GLLB-SC predicts that the GaN (10-10) surface (5.5 Å slab) has a calculated lowest direct band-gap energy E_dir of 3.673 eV. When bulk GaN (P63mc) is measured, the band gap is 3.4 eV (bulk).

HSE06@PBE predicts that the MgCdZnO3 (100) surface [#44] (10.0 Å slab) has a calculated lowest direct band-gap energy E_dir of 2.277 eV.